Calculated properties

HSE06 hybrid DFT predicts that beta-tungsten monoboride (space group No. 63) (remark: not checked against measurements) has a G/A (ballistic) across (001) of 1.23 ×10¹⁵ S/m², a G/A (ballistic) across (100) of 0.879 ×10¹⁵ S/m², a G/A (ballistic) across (010) of 0.946 ×10¹⁵ S/m², a G/A (ballistic) across (110) of 0.900 ×10¹⁵ S/m², a G/A (ballistic) across (101) of 1.03 ×10¹⁵ S/m² and a G/A (ballistic) across (011) of 1.19 ×10¹⁵ S/m². r²SCAN + spin-orbit coupling predicts that Zr2CuGe4 (space group Cmcm) (r2SCAN structure, axes c < a < b) has a G/A (ballistic) across (111) of 0.344 ×10¹⁵ S/m². r²SCAN + spin-orbit coupling gives Zr5Sn3P (space group No. 193) (structure optimized with r2SCAN) a G/A (ballistic) across (0001) of 0.360 ×10¹⁵ S/m², a G/A (ballistic) across (10-10) of 0.235 ×10¹⁵ S/m², a G/A (ballistic) across (11-20) of 0.238 ×10¹⁵ S/m² and a G/A (ballistic) across (10-11) of 0.331 ×10¹⁵ S/m². r²SCAN + spin-orbit coupling gives half-Heusler MgPtSb (structure optimized with r2SCAN) a G/A (ballistic) across (001) of 0.578 ×10¹⁵ S/m², a G/A (ballistic) across (110) of 0.590 ×10¹⁵ S/m² and a G/A (ballistic) across (111) of 0.623 ×10¹⁵ S/m². r2SCAN meta-GGA gives Lu3Ir2Ge3 (space group Cmcm) (r2SCAN structure, axes a < b < c) a G/A (ballistic) across (111) of 0.363 ×10¹⁵ S/m². r²SCAN + spin-orbit coupling gives Zr2NiP2 (space group No. 194) (structure optimized with r2SCAN) a G/A (ballistic) across (0001) of 0.154 ×10¹⁵ S/m², a G/A (ballistic) across (10-10) of 0.173 ×10¹⁵ S/m², a G/A (ballistic) across (11-20) of 0.170 ×10¹⁵ S/m² and a G/A (ballistic) across (10-11) of 0.173 ×10¹⁵ S/m². DFT (PBEsol) gives Ta3Al2C (space group No. 213) (structure optimized with r2SCAN) a G/A (ballistic) across (001) of 0.214 ×10¹⁵ S/m², a G/A (ballistic) across (110) of 0.205 ×10¹⁵ S/m² and a G/A (ballistic) across (111) of 0.206 ×10¹⁵ S/m². r²SCAN + spin-orbit coupling gives HfRhSn (space group No. 189) (structure optimized with r2SCAN) a G/A (ballistic) across (0001) of 0.493 ×10¹⁵ S/m², a G/A (ballistic) across (10-10) of 0.0657 ×10¹⁵ S/m², a G/A (ballistic) across (11-20) of 0.0647 ×10¹⁵ S/m² and a G/A (ballistic) across (10-11) of 0.430 ×10¹⁵ S/m². r2SCAN meta-GGA predicts that LaCoSi3 (space group No. 107) (structure optimized with r2SCAN) has a G/A (ballistic) across (001) of 0.373 ×10¹⁵ S/m², a G/A (ballistic) across (100) of 0.417 ×10¹⁵ S/m², a G/A (ballistic) across (110) of 0.431 ×10¹⁵ S/m², a G/A (ballistic) across (101) of 0.425 ×10¹⁵ S/m² and a G/A (ballistic) across (111) of 0.429 ×10¹⁵ S/m². r²SCAN + spin-orbit coupling gives TaSn2 (space group No. 70) (r2SCAN-optimized geometry with lattice parameters a < b < c) a G/A (ballistic) across (001) of 0.314 ×10¹⁵ S/m², a G/A (ballistic) across (100) of 0.371 ×10¹⁵ S/m², a G/A (ballistic) across (010) of 0.406 ×10¹⁵ S/m², a G/A (ballistic) across (110) of 0.387 ×10¹⁵ S/m², a G/A (ballistic) across (101) of 0.365 ×10¹⁵ S/m² and a G/A (ballistic) across (011) of 0.402 ×10¹⁵ S/m². DFT (PBEsol) predicts that HfIrGe (space group No. 62) (at the r2SCAN equilibrium geometry, lattice constants ordered b < a < c) has a G/A (ballistic) across (001) of 0.445 ×10¹⁵ S/m², a G/A (ballistic) across (100) of 0.362 ×10¹⁵ S/m², a G/A (ballistic) across (010) of 0.372 ×10¹⁵ S/m², a G/A (ballistic) across (110) of 0.363 ×10¹⁵ S/m², a G/A (ballistic) across (101) of 0.414 ×10¹⁵ S/m² and a G/A (ballistic) across (011) of 0.409 ×10¹⁵ S/m². LAK gives Ba3Pb5 (space group No. 63) (at the r2SCAN equilibrium geometry, lattice constants ordered b < a < c) a G/A (ballistic) across (111) of 0.195 ×10¹⁵ S/m².